At the RPBE level, the (F(i) + C(Ge)) complex in Ge-I (at the measured lattice, charge +1, Cs symmetry, local vibrational mode: the highest of 4) shows a harmonic wavenumber (64-site cell, one k-point) of 571 cm-1.

According to PBEsol, the band of the Mo-N stretch of N bonded to two C and Mo (3 modes per cell) at the reacting site after the step O-H* + Mo(NMe2)4 → O-Mo(NMe2)3* + HNMe2 on (101)-oriented alpha-cristobalite SiO2 with 4.9 Q3 Si-OH surface sites per nm² (cell area 1.6 nm²) (remark: such values missed their lab check in r2SCAN+rVV10; the product may have lower forms; less sure, as it couples to atoms that were held) has a harmonic wavenumber (intensity-weighted mean) of 531 cm-1.

According to RPBE at r²SCAN's lattice, the (V(Ga) + Si(Ga)) complex in zinc-blende GaP [F-43m] (charge -2, Cs symmetry, local vibrational mode: the 2nd highest of 4) has a harmonic wavenumber (64-site cell, one k-point) of 439 cm-1.

At the r²SCAN+rVV10 level, a loss peak (mostly the N-H stretch of hydrogen-bonded NH2 bonded to Hf and Si) in the infrared difference spectrum (after less before, reacting groups only, field normal to the surface, 20 cm-1 line width) of the step N-HfCl3* + NH3 → N-HfCl2(NH2)* + HCl (earlier: HfCl4 binds at N-H and loses Cl as HCl) on (0001) surface of β-Si3N4 bearing 6.0 NH2 and 6.0 NH per square nanometer (cell area 1.5 nm²) (remark: such values missed their lab check in r2SCAN+rVV10; the product may have lower forms) shows a harmonic wavenumber of 3320 cm-1.

At the PBEsol at r²SCAN's lattice level, the (H(i) + H(i)) complex in CaF2 [Fm-3m] (charge 0, D3d symmetry, local vibrational mode: the 2nd highest of 3, mainly a rattling of the whole H2 molecule, 2-fold degenerate) shows a harmonic wavenumber of 701 cm-1.

According to r²SCAN+rVV10, the band of the rock of CH3 bonded to Ga (mixed with the rock of CH3 bonded to Ir; the highest in wavenumber of 3 such; one mode per cell) at the reacting site after the step GaMe3 → GaMe2* + Me* on bare Ir(111) (1.0 nm² cell) (remark: such values missed their lab check in r2SCAN+rVV10; the product may have lower forms) has a harmonic wavenumber of 761 cm-1 and a harmonic wavenumber with D in place of H of 582 cm-1.

At the RPBE at r²SCAN's lattice level, the (Si(Ga) + In(Ga)) complex in wurtzite GaN (charge +1, C1 symmetry, local vibrational mode: the 3rd highest of 7, mainly a stretch of N-Si) (remark: may lie within the host's longitudinal optical band) shows a harmonic wavenumber of 770 cm-1.

At the r²SCAN+rVV10 level, the band of the Zr-O stretch of O bonded to two Hf and Zr (mixed with the skeletal bend at Hf bonded to Cl and six O; one mode per cell) at the reacting site after the step O-H* + ZrCl4 → O-ZrCl3* + HCl on (-111) facet of monoclinic HfO2 hydroxylated to 2.3 terminal and 2.3 bridging OH sites per nm² (cell area 1.3 nm²) (remark: such values missed their lab check in r2SCAN+rVV10; the product may have lower forms) shows a harmonic wavenumber of 655 cm-1 and a harmonic wavenumber with D in place of H of 662 cm-1.

At the r²SCAN level, the (Si(Al) + N(O)) complex in rhombohedral LaAlO3 [R-3c] (charge +4, C1 symmetry, local vibrational mode: the 4th highest of 5 found about its light atoms) (remark: its lab check passed, but had no case like this) shows a harmonic wavenumber of 934 cm-1 and a harmonic wavenumber (¹⁵N in place of ¹⁴N at the defect's N) of 924 cm-1.

At the RPBE at r²SCAN's lattice level, a vacancy of Zn next to interstitial H in zinc-blende ZnS [F-43m] (charge -1, C3v symmetry, local vibrational mode: the 3rd highest of 3, mostly of atoms other than the defect's H, 2-fold degenerate, in a phonon gap) (remark: its lab check passed, but had no case like this) shows a harmonic wavenumber (64-site cell, one k-point) of 260 cm-1.

At the rev-vdW-DF2 level, the band of the antisymmetric N-C stretch of CH3 bonded to N (mixed with the rock of CH3 bonded to N; the higher in wavenumber of 2 such; 4 modes per cell) at the reacting site after the step Hf(NMe2)4 → Hf(NMe2)3* + NMe2* on clean Ru(0001) (cell area 1.0 nm²) (remark: such values missed their lab check in r2SCAN+rVV10; the product may have lower forms) shows a harmonic wavenumber (intensity-weighted mean) of 1141 cm-1.

According to RPBE at r²SCAN's lattice, the (O(C) + B(Si)) complex in 4H-SiC [P63mc] (4H polytype, charge +1, Cs symmetry, local vibrational mode: the highest of 2, mostly of atoms other than the defect's B and O, in a phonon gap) (remark: its lab check passed, but had no case like this) has a harmonic wavenumber of 697 cm-1.

At the r²SCAN+rVV10 level, the band of the Al-O stretch of O bonded to two Al and Hf (mixed with the Hf-O stretch of O bonded to two Al and Hf; one mode per cell) at the reacting site before the step O-H* + O-Hf(OH)3* → (O)2Hf(OH)2* + H2O (earlier: HfCl4 binds at O-H and loses Cl as HCl, then H2O replaces the grafted group's Cl with OH, releasing HCl (three times)) on hydroxylated α-Al2O3(0001) surface with 15.3 bridging OH groups per nm² (cell area 1.4 nm²) (remark: such values missed their lab check in r2SCAN+rVV10) shows a harmonic wavenumber of 785 cm-1.

At the r²SCAN+rVV10 level, the band of the bend of OH bonded to three Mg (the 2nd highest in wavenumber of 4 such; one mode per cell) at the reacting site after the step O-H* + Hf(NMe2)4 → O-Hf(NMe2)3* + HNMe2 on hydroxylated MgO(111), with 13.1 bridging OH per nm² (cell area 0.9 nm²) (remark: such values missed their lab check in r2SCAN+rVV10; the product may have lower forms) shows a harmonic wavenumber of 852 cm-1 and a harmonic wavenumber with D in place of H of 625 cm-1.

At the RPBE at r²SCAN's lattice level, the (Si(Ga) + Cu(Ga)) complex in ZB GaAs (charge -1, Cs symmetry, local vibrational mode: the 3rd highest of 3) shows a harmonic wavenumber (64-site cell, one k-point) of 362 cm-1.

According to RPBE at r²SCAN's lattice, the (V(Si) + C(Si)) complex in zinc-blende Si0.5Ge0.5 (an ordered alloy, charge +1, Cs symmetry, local vibrational mode: the 3rd highest of 3) (remark: the cell may be too small; may depend on the cell's size and k-points) has a harmonic wavenumber of 486 cm-1.

At the RPBE at r²SCAN's lattice level, the (Si(Ga) + In(Ga)) complex in β-Ga2O3 [C2/m] (charge +1, at a 6-fold site of Ga and a 4-fold site of Ga, C1 symmetry, local vibrational mode: the 3rd highest of 4, mainly a stretch of O-Si) (remark: its lab check passed, but had no case like this) shows a harmonic wavenumber of 849 cm-1.

According to HSE06, N on S's site next to interstitial H in 2H-WS2 [P63/mmc] (2H polytype, at the measured lattice, charge 0, C3v symmetry, local vibrational mode: the highest of 4, mainly a stretch of N-H) has a harmonic wavenumber of 3525 cm-1.

At the r²SCAN level, interstitial H next to interstitial O in hexagonal La2O3 [P-3m1] (charge -1, at a 6-fold site of O, C2h symmetry, local vibrational mode: the 3rd highest of 5) (remark: the structure may be metastable in r2SCAN) shows a harmonic wavenumber of 1088 cm-1, a harmonic wavenumber (70-site cell, one k-point) of 1086 cm-1 and a harmonic wavenumber (D in place of the defect's H) of 800 cm-1.

According to rev-vdW-DF2, the band of the Hf-O stretch of O bonded to Hf and two Zr (one mode per cell) at the reacting site after the step O-H* + HfCl4 → O-HfCl3* + HCl on hydroxyl-covered monoclinic ZrO2(-111) with 4.5 bridged OH groups per nm² (cell area 1.3 nm²) (remark: such values missed their lab check in r2SCAN+rVV10; the product may have lower forms) has a harmonic wavenumber of 632 cm-1.

At the PBEsol level, the band of the up-and-down vibration of H bonded to three Mo (mixed with the in-plane vibration of H bonded to three Mo; one mode per cell) at the reacting site after the step H2S → SH* + H* (H2S dissociates at a bond to H) on Mo(110), with half a layer of O in threefold hollows (2×1) (1.1 nm² cell) (remark: such values missed their lab check in r2SCAN+rVV10; the product may have lower forms) shows a harmonic wavenumber of 1337 cm-1.

At the RPBE at r²SCAN's lattice level, the (H(i) + La(Zr)) complex in zircon (ZrSiO4) (charge 0, C1 symmetry, local vibrational mode: the 2nd highest of 4, a bend or wag of H across its bond to O) shows a harmonic wavenumber (96-site cell, one k-point) of 1247 cm-1.

According to rev-vdW-DF2, the band of the in-plane vibration of H bonded to three Co (2 modes per cell) at the reacting site after the step aniline → NHPh* + H* (aniline dissociates at a bond to H) on clean Co(0001) (cell area 0.8 nm²) (remark: such values missed their lab check in r2SCAN+rVV10; the product may have lower forms) has a harmonic wavenumber (intensity-weighted mean) of 854 cm-1.

At the RPBE at r²SCAN's lattice level, the (Ca(Al) + B(Al)) complex in w-AlN (charge -1, Cs symmetry, local vibrational mode: the 2nd highest of 3) (remark: may lie within the host's longitudinal optical band) shows a harmonic wavenumber of 904 cm-1.